Calculations on trigonal Hf5Ta2W2C9 (P-3m1, #164) with r2SCAN yield a theoretical density of 13.81 g/cc, an energy relative to competing phases of 25 meV atom⁻¹, a cohesive energy of 8.14 eV per atom and a DOS at the Fermi level of 0.14 per eV per atom.

With r2SCAN, we obtain for cubic SrAgAsS3 (P213, #198) a computed band gap of 3.00 eV.

Calculations on orthorhombic ThSi (Pnma, #62) with r2SCAN yield a bulk modulus B0 of 98 GPa.

With r2SCAN+rVV10, we obtain for cubic ZnInF3 (Pm-3m, #221) a magnetic moment per atom of 0.00 μ_B/atom.

With r2SCAN+rVV10, we obtain for a (1 0 0)-oriented monoclinic BeF2 surface (Cm, #8) a surface energy of 0.28 J m-2.

With r2SCAN+rVV10, we obtain for monoclinic GdZn3N16H32SeCl7 (Pm, #6) a mean atomic volume of 9.9 A^3/atom.

With r2SCAN+rVV10, we obtain for a (11-20)-oriented rhombohedral Ti3Os5Ge2 surface (R-3m, #166) a surface energy of 2.98 J m-2.

With r2SCAN, we obtain for Sr3BiCuTi3O12 (R3c) a largest atomic magnetic moment of 1.01 μ_B, a Js of 0.00 T and a FM stabilisation energy against the most favourable competing order of -29 meV per magnetic atom.

With HSE06, we obtain for triclinic La12Cu11MnO36 (P-1, #2) a mean atomic volume of 11.5 A^3/atom.

With r2SCAN, we obtain for a neutral O vacancy in BaZn2(AsO4)2 (P21/c) (O-rich) a ΔEf of 2.60 eV.

With HSE06 with spin-orbit coupling, we obtain for hexagonal Al2C (P63/mmc, #194) a computed band gap of 0.38 eV.

Calculations on monoclinic ZnScGaO4 (P2/m, #10) with r2SCAN yield an average surface energy of the equilibrium crystal shape of 0.67 J m-2, a Wulff area fraction of the main facet family of 59 %, a particle flatness (Wulff model) of 2.65, a Wulff shape elongation of 1.03, a Wulff crystal sphericity of 0.73 and an energy of formation of a 5 nm nanocrystal of -2.510 eV per atom.

Calculations on a (10-11)-oriented trigonal Ta10Ge6Si surface (P-31m, #162) with r2SCAN yield a workfunction of 4.02 eV.

With r2SCAN+rVV10, we obtain for hexagonal K2Ag (P63/mmc, #194) a magnetic moment per atom of 0.00 μ_B/atom.

Calculations on orthorhombic TlScSiSeS3 (P212121, #19) with HSE06 yield a computed minimum direct band gap of 2.95 eV and a computed band gap in the presence of spin-orbit coupling of 2.63 eV.

Calculations on nepheline (NaAlSiO4) (P63, #173) with HSE06 yield a computed minimum direct band gap of 6.32 eV.

With r2SCAN+rVV10, we obtain for a (1 1 1)-oriented monoclinic Hg5Cd12SnSe6S12 surface (Cm, #8) a surface energy of 0.38 J m-2.

With r2SCAN+rVV10, we obtain for orthorhombic CsKIn2F6 (Pmn21, #31) an E_form of -2.77 eV per atom.

Calculations on monoclinic KBa3SbTe2 (Cc, #9) with r2SCAN+rVV10 yield a theoretical density of 4.87 g/cc, an energy relative to competing phases of 22 meV atom⁻¹ and a cohesive energy of 3.83 eV per atom.

With r2SCAN, we obtain for monoclinic Y9C3O2NF6 (Cm, #8) a theoretical density of 5.34 g/cc, a cohesive energy of 6.26 eV per atom and a DOS at the Fermi level of 0.18 per eV per atom.

Calculations on monoclinic CaCu2ZrO4 (P2/c, #13) with HSE06 yield a computed band gap of 3.55 eV.

With r2SCAN, we obtain for rhombohedral Pt2CuAg (R-3m, #166) a theoretical density of 15.73 g/cc, an energy relative to competing phases of 2 meV atom⁻¹, a cohesive energy of 4.66 eV per atom and a DOS at the Fermi level of 0.38 per eV per atom.

With r2SCAN+rVV10, we obtain for monoclinic K3Al5Te8 (C2, #5) a mean atomic volume of 31.3 A^3/atom.

With r2SCAN+rVV10, we obtain for tetragonal Ba2HfO4 (I4/mmm, #139) a theoretical density of 7.42 g/cc, an energy relative to competing phases of -9 meV atom⁻¹ and a cohesive energy of 6.71 eV per atom.